Simulation summary

Task: estimate the DFT-PBEsol result for orthorhombic CaZrPb2Si2 (Imm2).
Answer: calculated band gap 0.00 eV